Computed values

At the r²SCAN+rVV10 level, an unsupported 6-cation-layer ZrO2 (-111) slab cleaved from the monoclinic P21/c phase (with 2 H2O taken up on each face, doped with 1 La for Zr and 1 interstitial H per 44 Å² cell, dopants in the middle layers) (remark: not checked against measurements) shows a doping reaction energy (reactants: H2O and hexagonal La2O3, by-product: monoclinic ZrO2) of 0.723 eV per La.
At the LDA on r²SCAN+rVV10 geometries level, a free-standing (0001) film of 7 cation layers cut from wurtzite (P63mc) AlN (2×2 cell, with 3 × (OH⁻ added on the positive face and H⁺ added on the negative face), doped with 1 La for Al per 33 Å² cell, dopants in the outermost cation layer at the polarization's negative face) (remark: not checked against measurements; includes a lasting rearrangement of the host) shows a solution energy (taking up rock-salt LaN and giving off wurtzite AlN) of 1.407 eV per La.